We ran scalar-relativistic CCSD(T) on the isolated neutral Na–P diatomic system (most stable electronic state found, E = 0 for the dissociated atoms) (remark: not checked against measurements) and found that its pair potential V(r) at r = 0.35 Å is 1089.9 eV, its pair potential V(r) at r = 0.4 Å is 795.1 eV, its pair potential V(r) at r = 0.45 Å is 605.3 eV, its pair potential V(r) at r = 0.5 Å is 476.9 eV, its pair potential V(r) at r = 0.6 Å is 278.8 eV and its pair potential V(r) at r = 0.7 Å is 161.0 eV.

When the tantalum interstitial (Ta_i) in PZT 50/50 (Pb2ZrTiO6) (space group R3m) (each chemical potential set to the energy per atom of the pure element) is calculated with rev-vdW-DF2 with HSE06 band edges (remark: a lower state may be missing; the guest may have taken a host atom's site; an unsure finite-size correction; not checked against measurements), the formation energy ΔE_f with the Fermi level at the center of the bandgap is -1.95 eV and the ground-state defect charge for E_F − E_V = E_g/2 is 5 e.

We ran r²SCAN-D4/SMD//B3LYP-D4 on the aqueous cleavage of the Hf-O bond of Hf(OH)3-OTi(OH)3 (a cluster model of doped or mixed HfO2) by H3PO4 (with 3 extra explicit water molecules and 1 M etchant, route where the new group first attaches to the metal) (remark: this method missed its lab check; includes the metal's uptake of water; the metal may hold too few waters; forms with a further bridge, which can be much lower, were left out) and found that its G_rel of the reactant complex (RC) at 25 °C, with the infinitely separated reactants set to zero is -81.8 kJ mol⁻¹, its Gibbs free energy of the first transition state (Hf-O bond formation) relative to the separated reactants at 25 °C is -36.5 kJ mol⁻¹, its Gibbs free energy of the first intermediate (bond intact, new non-water ligand on the metal) relative to the separated reactants at 25 °C is -105.3 kJ mol⁻¹, its ΔG(TS2, 2 H transfers) vs. separated reactants at 25 °C is -53.1 kJ mol⁻¹, its ΔG(separated reactants → Int2) at 25 °C, with the bond still intact and a new ligand other than water on the metal is -75.5 kJ mol⁻¹ and its Gibbs free energy of TS3 (Hf-O bond cleavage) relative to the separated reactants at 25 °C is -29.1 kJ mol⁻¹.

When one Ar atom in amorphous GeS2 network (most stable location in one simulation box, center-to-nearest-atom distance in undisturbed glass: 3.35 Å, shortest contact: Ar···S 3.40 Å) is calculated with r²SCAN+rVV10 (remark: not checked against measurements; a learned potential made the glass), the dissolution energy (referenced to the free gas, negative if favorable) is -0.19 eV and the zero-point energy (ZPE) contribution to the energy of solution is 0.01 eV.

When a Ga atom (bonded to 4 O; 3.21 Å from the defect) at interstitial H (charge -1; as H on metal; nearest metals Zn at 1.7 Å, Zn at 1.7 Å, Zn at 2.4 Å, Zn at 2.5 Å and Zn at 3.0 Å) in amorphous InGaZnO4 generated with a cooling rate of 270 K/ps is calculated with r²SCAN (remark: not checked against measurements; a learned potential made the glass; usually not the lowest form at this charge; without the cell's charged background, about 0.2 eV higher per unit of positive charge; with the core hole its sign may differ), the Ga 1s binding energy shift in the initial-state approximation, relative to the Ga mean in the pristine film is 0.10 eV and the change in the atom's initial-state Ga 1s binding energy on introducing the defect is -0.23 eV.

When a free-standing (112) film of 6 cation layers cut from tetragonal (P42/nmc) HfO2 (indexed on a 3.6 × 3.6 × 5.2 Å cell, bare, held to its symmetry) is calculated with one-shot HSE06 on r²SCAN+rVV10 orbitals and geometries (remark: this method missed its lab check; keeps its phase only while its symmetry is held; the k-mesh can miss a band edge), the ionisation energy from the bulk band edge (mean of both faces) is 7.06 eV.

When tetrakis(tert-butoxo)hafnium adsorbed on a full inhibitor layer of (dimethylamino)trimethylsilane (bound by SiMe3(NMe2) → SiC5H14N* + ½ H2; 1.9 per nm²) on Ru(0001) (clean surface) (1.57 nm² periodic slab, gas held at 10 Pa) is calculated with transition-state theory on r²SCAN+rVV10 (remark: not checked against measurements; with estimated vibrations), the base-10 logarithm of the equilibrium fractional coverage of the intact adsorbate at 250 °C, without reactions is -13.5.

When one NH3 molecule in hydrogenated amorphous silicon carbonitride (a-SiCN:H, 21 at.% H, Si46N32C26H28 cell) (min.-energy site, 1 cell, d(center–nearest atom) = 1.89 Å in pristine glass, min. contact d(H···H) = 1.30 Å) is calculated with r²SCAN on r²SCAN+rVV10 geometries (remark: not checked against measurements; the glass is a bond-switching model; bonds of the glass change; for the intact gas, which may also react with the glass), the dissolution energy (referenced to the free gas, negative if favorable) is -0.31 eV.